Computed values

At the r2SCAN+rVV10 level, Co6TiSi4 (space group P-6m2) shows a density of states within about 0.4 eV of the Fermi level of 0.687 states/eV per atom. According to rVV10, As replacing Al in Ta2AlC MAX phase (1 in every 8 substituted) has a density of states within about 0.4 eV of the Fermi level of 0.379 states/eV per atom. At the r2SCAN+rVV10 level, W substituting for Zr in Zr6PtIn (space group Pm-3) (1 in 24) shows a density of states within about 0.4 eV of the Fermi level of 0.890 states/eV per atom. According to optB88-vdW, the neutral S self-interstitial in Zr3TaS8 (space group R-3m) (periodic cell with 24 atoms) has a density of states within about 0.4 eV of the Fermi level of 0.339 states/eV per atom. According to HSEsol, a neutral N interstitial in Pt4Cu3Sn (space group I4/mmm) (32-atom cell) has a density of states within about 0.4 eV of the Fermi level of 0.277 states/eV per atom. At the r2SCAN meta-GGA level, a neutral Ir-on-Co antisite in ScIrCoB2 (space group I-4m2) (25-atom cell) shows a density of states within about 0.4 eV of the Fermi level of 0.437 states/eV per atom. At the r2SCAN+SOC level, Pt replacing Cu in Nb4CuSi (space group P4/mcc) (1 in every 4 substituted) shows a density of states within about 0.4 eV of the Fermi level of 0.813 states/eV per atom. According to DFT-LDA, HgMoNiIr (space group I4/mmm) has a density of states within about 0.4 eV of the Fermi level of 0.578 states/eV per atom and an energy of mixing from HgMoIr2 and HgMoNi2 in the P4/mmm structure of 9.655 meV/atom. At the HSE06 hybrid DFT level, TiNi2Al (space group Fm-3m) shows a density of states within about 0.4 eV of the Fermi level of 0.545 states/eV per atom. According to r2SCAN+SOC, Ga substituting for Au in Hf5Co2Au (space group I4/mcm) (1 in 4) has a density of states within about 0.4 eV of the Fermi level of 0.879 states/eV per atom. At the DFT (PBEsol) level, a neutral Cu-site vacancy in CaCuBN (space group P4/nmm) (periodic cell with 32 atoms) shows a density of states within about 0.4 eV of the Fermi level of 0.273 states/eV per atom. At the HISS level, Ga replacing Ge (4-fold site) in Sr2Au4Ge3As (space group C222) (1 in every 9 substituted) shows a density of states within about 0.4 eV of the Fermi level of 0.308 states/eV per atom. According to SCAN, Ni4Cu3In3 (space group P-3m1) has a density of states within about 0.4 eV of the Fermi level of 0.560 states/eV per atom. At the SOGGA level, Ti3Nb13 (space group Amm2) shows a density of states within about 0.4 eV of the Fermi level of 1.532 states/eV per atom. At the HSE06 hybrid DFT level, Zr replacing Nb in NbMoRuC (space group P-6m2) (1 in every 8 substituted) shows a density of states within about 0.4 eV of the Fermi level of 0.467 states/eV per atom. At the OFR2 level, Ti4Ni2P3 (space group Amm2) shows a density of states within about 0.4 eV of the Fermi level of 0.571 states/eV per atom. At the r2SCAN+SOC level, NbMo5PtAg (space group Pmm2) shows a density of states within about 0.4 eV of the Fermi level of 0.953 states/eV per atom. At the r2SCAN meta-GGA level, Sc4Mo4B5C (space group P1) shows a density of states within about 0.4 eV of the Fermi level of 0.444 states/eV per atom and an energy of mixing from Sc2Mo2C3 and Sc2Mo2B3 in the C2/m structure of 11.12 meV/atom. According to r2SCAN+rVV10, Pd replacing Ni (next to 2 Au and 10 Ni) in Ni8Au (space group I4/mmm) (6.25% Pd-doped) has a density of states within about 0.4 eV of the Fermi level of 1.052 states/eV per atom, a spin polarisation near the Fermi level of -72.22 %, a net spin moment of the cell of 11.65 μB and a largest spin moment on one atom of 0.845 μB. At the DFT-LDA level, ZrFe4Ge2 (space group P42/mnm) shows a density of states within about 0.4 eV of the Fermi level of 0.957 states/eV per atom, a spin polarisation near the Fermi level of 1.93 % and a largest spin moment on one atom of 1.216 μB. At the r2SCAN+SOC level, Nb substituting for W in TaWGeSi3 (space group P4mm) (1 in 4) shows a density of states within about 0.4 eV of the Fermi level of 0.234 states/eV per atom. At the DFT-LDA level, Mg substituting for Ni (site 1 of 2) in SrNi4O8 (space group R-3m) (6.25% Mg) shows a density of states within about 0.4 eV of the Fermi level of 0.631 states/eV per atom, a spin polarisation near the Fermi level of 30.55 %, a net spin moment of the cell of 5.176 μB and a largest spin moment on one atom of 0.773 μB. At the mBEEF level, WAl12 (space group Im-3) (remark: doubtful) shows a density of states within about 0.4 eV of the Fermi level of 0.295 states/eV per atom. At the DFT-LDA level, Nb replacing Fe in L21 Co2FeSi (1 in every 8 substituted) shows a density of states within about 0.4 eV of the Fermi level of 1.194 states/eV per atom, a net spin moment of the cell of 35.52 μB and a largest spin moment on one atom of 2.574 μB.